amorphous HfO2 with 6.7 OH per nm², Si atom (in SiH2; bonded to 2 H, and to 2 O of the surface) of reacted SiH2 (turned into H3OSi (with OH from the slab, on O)), coverage 0.84 per nm²
functional: r2SCAN+rVV10
remark: one small patch, and a learned potential made the glass; other products may be lower
shortest Si–H bond length: 1.47 angstrom
maximum bond distance r<sub>max</sub>(Si–H): 1.49 angstrom
minimum Si–O bond distance to the substrate: 1.63 angstrom
maximum bond length r<sub>max</sub>(Si–O_surf): 1.66 angstrom
height along the surface normal, measured from the adsorbate-free slab's topmost heavy atom: -0.3 angstrom

hydroxylated (0001) slab of wurtzite ZnO (bridging OH: 5.6 nm⁻²), Si atom (in SiH2; bonded to 2 H, and to 2 O of the surface) of reacted SiH2I2 (split into SiH2 (on O) and 2 × I (on Zn)), θ = 0.92 nm⁻²
functional: r2SCAN+rVV10
remark: the slab has an unscreened polarization field; other products may be lower
shortest Si–H bond length: 1.48 angstrom
maximum bond distance r<sub>max</sub>(Si–H): 1.53 angstrom
minimum Si–O bond distance to the substrate: 1.59 angstrom
maximum bond length r<sub>max</sub>(Si–O_surf): 1.67 angstrom
height along the surface normal, measured from the adsorbate-free slab's topmost heavy atom: 1.1 angstrom